Q: What does r2SCAN+rVV10 give for V(SH)S (space group P2₁/m, monoclinic) (remark: elastically unstable)?
A: The second-order elastic constant C11 is 113 GPa, the second-order elastic constant C12 is 32.8 GPa, the second-order elastic constant C13 is 3.6 GPa, the second-order elastic constant C22 is 118 GPa, the second-order elastic constant C23 is 9.2 GPa and the second-order elastic constant C33 is 54.9 GPa.

Q: What does r2SCAN+rVV10 give for SrLaTe2 (space group R-3m)?
A: The CIELAB lightness is 42, the CIELAB a* is 5, the color parameter b* is -16 and the C* is 17.

Task: estimate the r²SCAN result for Zr₂AsPS₂ (space group Imm2, orthorhombic).
Answer: shear modulus μ 73.8 GPa, modulus of elasticity 182 GPa, Poisson's ratio 0.23, mass density 5.21 g/cc, bulk modulus (K) 112 GPa and AU 0.36

Task: estimate the r²SCAN result for Mg3RuIr2Sn3 (space group P-62m) (remark: metallic, and in good metals electrons carry most of the heat).
Answer: B/G ratio 2.38, longitudinal elastic wave velocity (vl) 4.57 km/s, transverse elastic wave velocity vt 2.37 km/s, vm 2.65 km/s, Debye temperature (ΘD) 302 K and minimum lattice thermal conductivity κ_min 0.76 W/(m K)